With r2SCAN+D3(BJ), we obtain for Ti₂PtSe₆ in C2/m (pressure: 3 GPa) a lattice constant a of 15.36 Å, a lattice constant b of 3.562 Å, a lattice constant c of 7.163 Å, a density of 6.752 g/cm³, a mean distance to the nearest neighbour of 2.514 Å and a shortest distance from Se to its first shell of neighbours of 2.502 Å.